Calculated properties

compound, symmetry, system, method, longest distance from Pd to its first shell of neighbours [Å], mean transverse strain [%]
PdNiGe₂, "Pmn2₁, orthorhombic", -1% uniaxial strain along [001], PBEsol, 2.912, 0.344